First-principles data

the reaction Mo(CH3C(CH2)(CH3)N)((CH3)3CN)(N(CH3)2)2* → Mo((CH3)3CN)(N(CH3)2)2* + CH3C(CH2)(CH3)N* on Mo/N-terminated β-Mo2N(001) was studied in harmonic transition-state theory on rev-vdW-DF2 (remark: this method missed its lab check on barriers), where its lg(k_fwd/s⁻¹) at 200 °C equals 0.2, its lg(k_fwd/s⁻¹) at 300 °C equals 2.4, its lg(k_fwd/s⁻¹) at 400 °C equals 4.0 and its common logarithm of the rate constant of the back reaction in s⁻¹ per site, at 300 °C and unit coverages equals 1.0.